First-principles data

A neutral cesium vacancy (VCs) in Cs<sub>2</sub>O [R-3m] (36-atom cell) was studied in DFT (PBE), where its total spin moment per cell equals 1 μ_B and its max. atomic spin moment m<sub>s</sub> equals 0.150 μ_B.
Within HSE03, substitutional carbon on the nitrogen site (CN) in w-BN (under -0.75% of biaxial strain in the (0001) plane, 1 in 18) (remark: doubtful) is found to have a total spin moment per cell of 0.500 μ_B and a max. atomic spin moment m<sub>s</sub> of 0.117 μ_B.
Substitutional titanium on the indium site (TiIn) in InGaAsSb [R3m] (1 in 7) was studied in HSEsol (remark: doubtful), where its total spin moment per cell equals 1 μ_B and its max. atomic spin moment m<sub>s</sub> equals 0.044 μ_B.
A neutral molybdenum interstitial (Mo<sub>i</sub>) in MoWS<sub>4</sub> [P-6m2] (under -1% of biaxial strain in the (0001) plane, 24-atom cell) was studied in WC (remark: doubtful), where its total spin moment per cell equals 0.327 μ_B and its max. atomic spin moment m<sub>s</sub> equals 0.126 μ_B.
Substitutional bismuth on the selenium site (BiSe) (site 1 of 4) in In<sub>2</sub>SeS [P3m1] (8.33% Bi) was studied in PBE+D3(BJ) (remark: doubtful: the moment doesn't fit the electron count, so bands are partly filled on this k-mesh), where its total spin moment per cell equals 0.778 μ_B and its max. atomic spin moment m<sub>s</sub> equals 0.205 μ_B.
Within DFT (r2SCAN), a neutral arsenic vacancy (VAs) (site 2 of 5) in In<sub>6</sub>PAs<sub>5</sub> [P1] (24-atom cell) (remark: doubtful: the moment doesn't fit the electron count, so bands are partly filled on this k-mesh) is found to have a total spin moment per cell of 0.664 μ_B and a max. atomic spin moment m<sub>s</sub> of 0.110 μ_B.
Ga substituting for Zn in ZnSn3O4 [I4mm] (1 in 4) was studied in PBE+D3(BJ), where its total spin moment per cell equals 1 μ_B and its max. atomic spin moment m<sub>s</sub> equals 0.109 μ_B.
N substituting for O (site 3 of 3) in GeSi3O8 [Cmmm] (12.5% N) was studied in DFT (r2SCAN), where its total spin moment per cell equals 1 μ_B and its max. atomic spin moment m<sub>s</sub> equals 0.611 μ_B.